{"formula": "NaInSe2", "sg": "C2", "xc": "GGA-PBEsol", "remark": "without LO-TO splitting", "highest zone-center phonon [cm⁻¹]": 227}
{"formula": "SrTiIrIn", "sg": "F-43m", "xc": "r2SCAN meta-GGA", "lowest optical phonon at the zone centre (negative if imaginary) [cm⁻¹]": 105.3}
{"formula": "Cd8Al", "sg": "I4/mmm", "xc": "SevenNet-l3i5 (machine-learned potential)", "formation energy [eV per atom]": 0.05}
{"formula": "La2W4SiGe3C2", "sg": "I4mm", "xc": "r2SCAN+SOC", "density of states within about 0.4 eV of the Fermi level [states/eV per atom]": 0.395, "energy of mixing from LaW2Si2C and LaW2Ge2C in the P4/mmm structure [meV/atom]": -2.655}